- an O vacancy with added N near the interface of amorphous Al2O3 on amorphous InGa3Zn2O8, 1.1 Å into the amorphous InGa3Zn2O8 from interface 1: DFT (r2SCAN) (remark: one site in one model; a metastable level in HSE06; the glass itself may hold the carrier; includes a wider rearrangement of the stack; an unsure charge correction; its depth differs with its charge; the same calculation in HSE06 missed its lab check) transition level above valence band of amorphous InGa3Zn2O8 (+4/+3) 0.62 eV